the GeO6Ti2(1 1 0) surface in P42/mnm was studied in DFT (r2SCAN), where its ionisation energy equals 7.90 eV. the MoO7SrW(0 0 1) surface in P21/c was studied in DFT (r2SCAN), where its ionisation energy equals 8.13 eV. Within r²SCAN+rVV10, the Br7I3Li2O8W4(1 0 0) surface in P-1 is found to have an ionisation energy of 6.24 eV. Within DFT (r2SCAN), the indium oxide(0 0 1) surface in C2/m is found to have an ionisation energy of 7.13 eV. In experiments on In2O3 (Ia-3), the ionisation energy is 8.15 eV. the AlLa2O6Sc(1 1 -2) surface in P21/c was studied in DFT (r2SCAN), where its ionisation energy equals 6.11 eV. Within DFT (r2SCAN), the Cs3F6Nb2O6Ta(0 1 0) surface in Pc is found to have an ionisation energy of 4.24 eV. Within DFT (r2SCAN), the Al2GeTe(1 1 0) surface in I-42d is found to have an ionisation energy of 5.04 eV. The (11-20) surface of MgBe7O8 in P3m1 was studied in DFT (r2SCAN), where its ionisation energy equals 6.80 eV. Within r²SCAN+U, the (110) surface of MgVO2 in P4/mmm is found to have an ionisation energy of 1.99 eV. the Cd2HgMgS4(1 0 2) surface in I-42m was studied in DFT (r2SCAN), where its ionisation energy equals 6.27 eV. Within r²SCAN+rVV10, the AgTe7(2 0 -1) surface in C2 is found to have an ionisation energy of 4.54 eV. the Cs2Hf7O15(1 0 0) surface in C2/m was studied in DFT (r2SCAN), where its ionisation energy equals 4.61 eV.